Calculated properties

1. 4H-SiC(1-100) with an overlayer of SiO2, Si atom (bonded to 3 C at 1.89 to 1.97 Å and 1 Si at 2.59 Å; 1.9 Å from the defect's centre; 1.9 Å into the 4H-SiC from the interface) at a C vacancy (charge -2; 3.7 Å into the 4H-SiC from the interface) in a stack: PBEsol ΔSCF on HSE06 geometries (remark: atoms' shifts narrowly missed their lab check; one small model of the interface; the frozen core made Si's shifts 12% too large in test molecules) core-level Si 2p binding-energy shift (relative to the mean line inside the 4H-SiC without the defect) -1.74 eV, initial-state part of the Si 2p shift (relative to the mean line inside the 4H-SiC without the defect) -1.45 eV, final-state (screening) part of the Si 2p shift (relative to the mean line inside the 4H-SiC without the defect) -0.29 eV
2. Zn at the coincidence interface of Rh(111) with Si-terminated 3C-SiC(111), one solute atom per 0.75 nm², matched at 4:3 surface cells, rotated by 30°, SiC strained by 0.7% and 0.7%: GGA-PBEsol (remark: the same calculation in r2SCAN missed its lab check; an idealized interface, with no sites tried inside the SiC; the conductor would break within itself first; includes a transfer of charge that parted faces wouldn't have) Rice-Wang change in the work of separation per solute atom (negative if embrittling) (solute on the SiC fracture surface) -0.54 eV
3. amorphous In-Zn oxide (In:Zn = 1:2), O atom (bonded to 4 Zn; 3.60 Å from the defect) at interstitial H (charge +1; as a hydroxyl; nearest metals Zn at 2.4 Å, Zn at 2.4 Å, Zn at 2.5 Å, Zn at 2.6 Å and In at 2.8 Å): HSE06 on r²SCAN geometries (remark: such values missed their lab check; a learned potential made the glass) quadrupole coupling C_Q of ¹⁷O 2.19 MHz
4. the reaction SiHI2* → SiI2* + H* on Si-terminated Mo3Si(110) precovered with 4.4 Cl per nm², 1.35 nm² cell: harmonic transition-state theory on rev-vdW-DF2 (remark: this method missed its lab check on clean surfaces' barriers; the layer rearranges into a higher form than its reference, and a lower one may exist) log10 of the forward rate constant in s⁻¹ (200 °C) 9.8, log10 of the forward rate constant in s⁻¹ (300 °C) 10.4, log10 of the forward rate constant in s⁻¹ (400 °C) 10.8
5. (110) surface of tungsten with a 2×1 superstructure of oxygen in threefold hollows at half-monolayer coverage, C atom (in C2H6In; bonded to 3 H and In; one of 2 alike) of the adsorbed product of the step InMe3 → InMe2* + Me*, surface coverage 0.88 nm⁻²: RPBE ΔSCF on r²SCAN+rVV10 geometries (remark: its lab check passed, but had no case like this; the product may have lower forms) core-level C 1s binding energy (from the Fermi level, calibrated to one measured line) 283.25 eV
6. In on As's site near the interface of HfO2 on In-terminated InAs(001), 1.1 Å into the InAs from interface 2, the lower cation-terminated (001) face of InAs against HfO2, at a site bonded to 4 In: r²SCAN (remark: one site in one model; one charge is only metastable; includes a wider rearrangement of the stack; its depth differs with its charge; the same calculation in HSE06 missed its lab check) transition level above valence band of InAs (+1/0) -0.05 eV
7. a free-standing (101) film of 6 cation layers cut from tetragonal (P42/nmc) ZrO2, indexed on a 3.6 × 3.6 × 5.2 Å cell, with 2 H2O taken up on each face, doped with 1 Al for Zr and 1 interstitial H per 45 Å² cell, dopants in the middle layers: r²SCAN on r²SCAN+rVV10 geometries (remark: not checked against measurements; the doped film is only metastable; sensitive to the arrangement of H) magnitude of the change on doping in the vacuum-level step 0.11 eV
8. silicon vacancy close to the Si(111)/SiO2 interface, 3.8 Å into the Si from interface 2, at a site bonded to 4 Si: HSE (remark: one site in one model; the defect moves or rebonds away from this site; a nearby site is lower; a lower state of another sort isn't counted; includes a wider rearrangement of the stack; this method missed its lab check) transition level above valence band of Si (+2/0) 0.30 eV, transition level below conduction band of Si (+2/0) 0.83 eV, transition level above valence band of amorphous SiO2 (+2/0) 3.94 eV, transition level below conduction band of amorphous SiO2 (+2/0) 3.53 eV
9. Al(CH3)3 adsorbed at Al/Ni-terminated NiAl(110) with 1.2 nm⁻² of pre-adsorbed iPr-dad, 1.64 nm² cell, iPr-dad: 1,4-diisopropyl-1,4-diazabutadiene: rev-vdW-DF2 shortest bond from adsorbate Al to surface Ni 2.69 Å, shortest bond from adsorbate Al to surface Al 3.12 Å, longest Al-C bond length within the adsorbate 2.02 Å
10. the third transition state in the aqueous cleavage of the Si-C bond of Si(OH)3-CH3 (a cluster model of a low-k organosilicate) by acid hydrolysis with H3O⁺, 2 further explicit waters, etchant at 1 mol/L, dissociative path; at this point: Si-O forms and 2 H transfers: ωB97M-V/SMD//B3LYP-D4 intrinsic atomic orbital charge on the central Si 2.00 e, intrinsic atomic orbital charge on the leaving C -0.69 e, Si-O Wiberg bond order (forming bond) 0.04
11. Os in P6_3/mmc, freestanding 0.65 nm (0001) film, 3 layers of atoms, upper face decorated with ordered hydrogen adatoms at an areal density of 7.7 nm⁻²: r²SCAN height of H above the film's highest atom 1.07 Å, shortest distance from adsorbed H to Os 1.89 Å
12. wurtzite AlN in P63mc, Zn on Al's site next to Zr on Al's site, charge +1, spin 1/2, about Cs symmetry, nucleus: Al with 4 N at 1.87 to 1.90 Å, 1.9 Å from the atom with the most spin, mean of 2 alike: r²SCAN on HSE06 geometries quadrupole coupling eQVzz/h of ²⁷Al 4.46 MHz, net spin on the atom (in its Voronoi cell) -0.003 electrons
13. clean Mo(110), band of the C-H stretch of CH2 bonded to three Mo (the higher in wavenumber of 2 such; one mode per cell) at the reacting site after the step Me* → CH2* + H* (earlier: Me is adsorbed alone), in-plane cell area of 1.1 nm²: rev-vdW-DF2 (remark: such values missed their lab check in r2SCAN+rVV10; the product may have lower forms) harmonic wavenumber 2953 cm-1
14. bare rutile SnO2(110), ordered monolayer of the amine C12H27N (R-NH2 → RNH2*, R = dodecyl): BEEF-vdW on rev-vdW-DF2 geometries (remark: this kind of calculation missed its lab check; sensitive to the slab's thickness; at one density or more, not every molecule is bonded to the surface) packing density with the lowest energy per molecule (out of 2.33, 3.11 and 4.66) 2.33 molecules/nm²
15. sphalerite-structure AlN:(Sr,Ge) with 12.5 at.% Sr and 12.5 at.% Ge relative to all cations, fully relaxed, single Al36Sr6Ge6N48 SQS: r²SCAN+rVV10 (remark: not checked against measurements) energy relative to the wurtzite phase 32.1 meV per formula unit
16. O vacancy near the SiO2/GaN interface, polar faces of GaN, 1.2 Å into the amorphous SiO2 from interface 1, the Ga face, (0001), of GaN against SiO2, total charge 0, reaction: the O vacancy + H2 → 2 H on its cations: r²SCAN (remark: one path at one site in one model; not checked against measurements) energy of the initial state relative to the neutral site alone and H2 in the gas -0.14 eV, energy of the final state relative to the neutral site alone and H2 in the gas -1.02 eV